## substitutional F at the O site in low-density amorphous InGaZnO₄ (ρ = 5.53 g/cm³)
r²SCAN results
remark: a learned potential made the glass; not checked against measurements; some of its traps are shallow in r2SCAN, and may ionise in a larger cell
standard deviation of the (+1/-1) charge transition level over sites: 0.24 eV